DFT results

When SrCaAgSb in F-43m, no. 216 is calculated with r2SCAN shifted to the HSE06 gap + spin-orbit coupling, the direct absorption at 589 nm is 32 per μm and the efficiency of an ideal solar cell 0.5 μm thick by direct absorption is 0.9 %.
When GaPH4Cl4 in I41/a is calculated with DFT-HSE06, the calculated band gap is 5.90 eV.